DFT results

Mo2Se2TeS, atomically thin sheet
functional: optB88-vdW
conduction band minimum below the vacuum level: 4.99 eV

3R-molybdenum disulfide, atomically thin sheet, N = 2 layers
functional: LDA
remark: doubtful
conduction band minimum below the vacuum level: 4.40 eV
experimental value: MoS2 (P63/mmc): electron affinity 4 eV